La2Rh2Zn15 (space group R-3m)
functional: r²SCAN
ρλ product along the least favorable axis: 25.2 ×10⁻¹⁶ Ω m²

Cu2PuS3 (space group P21/m)
functional: r²SCAN+rVV10
ρλ product along the least favorable axis: 403 ×10⁻¹⁶ Ω m²
current spin polarization: 89 %

SrRuAgP (space group P4/nmm)
functional: r²SCAN
ρλ product along the least favorable axis: 31.0 ×10⁻¹⁶ Ω m²

Sr2PdZn2 (space group Amm2)
functional: r²SCAN
ρλ product along the least favorable axis: 19.0 ×10⁻¹⁶ Ω m²

Ag2AuF (space group P4/mmm)
functional: r²SCAN
ρλ product along the least favorable axis: 57.8 ×10⁻¹⁶ Ω m²

CaCu2GeSi (space group No. 107)
functional: r²SCAN
ρλ product along the least favorable axis: 14.3 ×10⁻¹⁶ Ω m²

Y2Fe5Al5 (space group No. 47)
functional: r²SCAN
ρλ product along the least favorable axis: 34.9 ×10⁻¹⁶ Ω m²

YRh4Zn8 (space group No. 139)
functional: r²SCAN
ρλ product along the least favorable axis: 30.3 ×10⁻¹⁶ Ω m²

Hf3Ni4Ge4 (space group No. 71)
functional: r²SCAN
ρλ product along the least favorable axis: 57.1 ×10⁻¹⁶ Ω m²

CaLa2ZnN (space group No. 123)
functional: r²SCAN+rVV10
ρλ product along the least favorable axis: 15.8 ×10⁻¹⁶ Ω m²

VSi2 (space group No. 139)
functional: r²SCAN
ρλ product along the least favorable axis: 13.4 ×10⁻¹⁶ Ω m²

Ti6CoN (space group No. 2)
functional: r²SCAN
ρλ product along the least favorable axis: 42.6 ×10⁻¹⁶ Ω m²

HfNiAs (space group No. 187)
functional: r²SCAN
ρλ product along the least favorable axis: 13.9 ×10⁻¹⁶ Ω m²

Ba3Ni7Al2 (space group No. 166)
functional: r²SCAN
ρλ product along the least favorable axis: 23.5 ×10⁻¹⁶ Ω m²

Nb2FeCoIr2Zn2 (space group P-4m2)
functional: r²SCAN
ρλ product along the least favorable axis: 26.3 ×10⁻¹⁶ Ω m²

Y3Ir3Al (space group No. 63)
functional: r²SCAN
ρλ product along the least favorable axis: 39.4 ×10⁻¹⁶ Ω m²

Gd2YNiPt2Sn3 (space group No. 38)
functional: r²SCAN
ρλ product along the least favorable axis: 60.9 ×10⁻¹⁶ Ω m²

SrSi (space group No. 71)
functional: r²SCAN
ρλ product along the least favorable axis: 150 ×10⁻¹⁶ Ω m²
current spin polarization: -11 %

CaLa3Zn2 (space group No. 123)
functional: r²SCAN
ρλ product along the least favorable axis: 131 ×10⁻¹⁶ Ω m²
current spin polarization: -9 %

BaAu3Al2 (space group No. 63)
functional: r²SCAN
ρλ product along the least favorable axis: 30.0 ×10⁻¹⁶ Ω m²

LuAlSi (space group Cmcm)
functional: r²SCAN
ρλ product along the least favorable axis: 30.6 ×10⁻¹⁶ Ω m²

La2Mg3Zn2 (space group No. 12)
functional: r²SCAN
ρλ product along the least favorable axis: 27.3 ×10⁻¹⁶ Ω m²

HfNiPtZn (space group No. 119)
functional: r²SCAN
ρλ product along the least favorable axis: 53.4 ×10⁻¹⁶ Ω m²

Tl3Cr2HfSe6 (space group No. 12)
functional: r²SCAN
ρλ product along the least favorable axis: 104 ×10⁻¹⁶ Ω m²
current spin polarization: 94 %